rutile SnO2 (space group P42/mnm), Sn vacancy, in the growth that favours it most | r2SCAN with HSE06 band edges | formation energy with Fermi level at valence band top (charge +2) 7.22 eV
pseudowollastonite-type BaGeO<sub>3</sub> (space group #15), O-site Cl, Wyckoff site 8f, x = 0.22, y = 0.41, z = 0.39, optimal growth conditions for forming this defect | r2SCAN with HSE06 band edges | formation energy with Fermi level at valence band top (charge +1) -1.56 eV
ordered inverse spinel Mg<sub>2</sub>TiO<sub>4</sub>, Ti-site Nb, growth conditions most conducive to defect formation | r2SCAN with HSE06 band edges | formation energy with Fermi level at valence band top (charge +1) -3.69 eV | formation energy with Fermi level at valence band top (charge 0) 0.73 eV
quartz-type BAsO4 (space group P3121), C on O's site, site 6c at 0.13 0.72 0.29, in the growth that favours it most | r2SCAN with HSE06 band edges | formation energy with Fermi level at valence band top (charge +3) -0.53 eV
tetragonal CaZrV<sub>2</sub>O<sub>8</sub> (space group #119), vanadium-on-Zr antisite, growth conditions most conducive to defect formation | r2SCAN with HSE06 band edges | formation energy with Fermi level at valence band top (charge +1) 0.34 eV | formation energy with Fermi level at valence band top (charge 0) 2.10 eV | formation energy with Fermi level at valence band top (charge -1) 4.53 eV
rhombohedral BiSc(BO<sub>3</sub>)<sub>2</sub> (space group #148), Bi-site Pb, growth conditions most conducive to defect formation | r2SCAN with HSE06 band edges | formation energy with Fermi level at valence band top (charge +1) -0.36 eV
monoclinic La<sub>3</sub>ONS<sub>2</sub> (space group #12), O-on-S antisite, Wyckoff position 4i (0.21, 0, 0.16), at the chemical potential limit that most favours the defect | r2SCAN with HSE06 band edges | formation energy with Fermi level at valence band top (charge 0) 0.87 eV
hexagonal ZnO (space group #186), interstitial H, growth conditions most conducive to defect formation | r2SCAN with HSE06 band edges | formation energy with Fermi level at valence band top (charge +1) -0.76 eV
triclinic C<sub>6</sub>H<sub>5</sub>K<sub>2</sub>NaO<sub>7</sub> (space group #2), O-site S, chemical potentials from equilibrium with the compound's decomposition products, position 2i, (x, y, z) = (0.41, 0.09, 0.2) | r2SCAN+rVV10 with HSE06 band edges (remark: further charges may be stable) | formation energy with Fermi level at valence band top (charge +2) -0.25 eV | formation energy with Fermi level at valence band top (charge +1) -0.03 eV
BaSi(PO4)2 (space group C2/m), interstitial Si, in the growth that favours it most | r2SCAN with HSE06 band edges | formation energy with Fermi level at valence band top (charge +2) -0.42 eV
Ba2Si3O8 (space group P21/c), La on Ba's site, site 4e at 0.08 0.23 0.11, in the growth that favours it most | r2SCAN with HSE06 band edges (remark: further charges may be stable) | formation energy with Fermi level at valence band top (charge +1) -3.62 eV
monoclinic Ca<sub>4</sub>Ta<sub>2</sub>O<sub>9</sub> (space group #14), O-site N, 4e (0.48, 0.21, 0.22), under optimal growth conditions for forming this defect | r2SCAN with HSE06 band edges | formation energy with Fermi level at valence band top (charge +1) -0.06 eV
xenotime YPO<sub>4</sub> (space group #141), O-site C, growth conditions most conducive to defect formation | r2SCAN with HSE06 band edges (remark: further charges may be stable) | formation energy with Fermi level at valence band top (charge +3) -0.44 eV | formation energy with Fermi level at valence band top (charge +2) 0.29 eV
monoclinic CuNb<sub>13</sub>O<sub>33</sub> (space group #12), Cu-on-Nb antisite, Wyckoff position 4i (0.14, 0, 0.97), at the chemical potential limit that most favours the defect | r2SCAN with HSE06 band edges (remark: further charges may be stable; By its imaginary polar vibration the perfect crystal would distort at 0 K, and these numbers are for the undistorted form) | formation energy with Fermi level at valence band top (charge -2) 4.74 eV | formation energy with Fermi level at valence band top (charge -3) 4.91 eV | formation energy with Fermi level at valence band top (charge -4) 6.84 eV
YWN3 (space group C2/c), Cr on W's site, in the growth that favours it most | r2SCAN with HSE06 band edges | formation energy with Fermi level at valence band top (charge 0) 1.99 eV | formation energy with Fermi level at valence band top (charge -1) 4.30 eV | formation energy with Fermi level at valence band top (charge -2) 7.08 eV
tetragonal La<sub>2</sub>Pd<sub>2</sub>O<sub>5</sub> (space group #84), Pd self-interstitial, growth conditions most conducive to defect formation | r2SCAN with HSE06 band edges (remark: further charges may be stable) | formation energy with Fermi level at valence band top (charge +2) 0.58 eV
tetragonal Sc<sub>2</sub>WO<sub>6</sub> (space group #136), Sc-site Mn, growth conditions most conducive to defect formation | r2SCAN with HSE06 band edges (remark: further charges may be stable) | formation energy with Fermi level at valence band top (charge 0) 0.39 eV
orthorhombic Mg<sub>2</sub>AsN<sub>3</sub> (space group #36), N-site O, 8b (0.15, 0.19, 0.41), μ<sub>i</sub> set by the competing phases the host would decompose into | r2SCAN with HSE06 band edges | formation energy with Fermi level at valence band top (charge +1) -0.57 eV
Hg2GeO4 (space group Fddd), interstitial Ge, in equilibrium with the phases into which the crystal would decompose | r2SCAN+rVV10 with HSE06 band edges (remark: further charges may be stable) | formation energy with Fermi level at valence band top (charge +4) -1.56 eV | formation energy with Fermi level at valence band top (charge +3) 0.30 eV
LaYZn₂As₂O₂ (space group P4mm, No. 99), substitutional N impurity at the O site (N_O), at the chemical potential limit most favorable to the defect | r2SCAN with HSE06 band edges | formation energy with Fermi level at valence band top (charge -1) 1.37 eV
monoclinic CuNb<sub>3</sub>O<sub>8</sub> (space group #14), O-site Cl, 4e (0.15, 0.07, 0.45), under optimal growth conditions for forming this defect | r2SCAN with HSE06 band edges (remark: further charges may be stable) | formation energy with Fermi level at valence band top (charge +1) 1.41 eV
monoclinic ordered In<sub>0.75</sub>Ga<sub>0.25</sub>N (space group #8), N self-interstitial, chemical potentials set by the host's decomposition products | r2SCAN with HSE06 band edges (remark: further charges may be stable) | formation energy with Fermi level at valence band top (charge +2) 0.70 eV
orthorhombic Ag<sub>2</sub>GeO<sub>3</sub> (space group #19), Ge-site As, chemical potentials set by the host's decomposition products | r2SCAN with HSE06 band edges | formation energy with Fermi level at valence band top (charge +1) -0.11 eV
1T-HfS2 (space group P-3m1), F on S's site, in the growth that favours it most | r2SCAN+rVV10 with HSE06 band edges (remark: further charges may be stable) | formation energy with Fermi level at valence band top (charge +1) -0.64 eV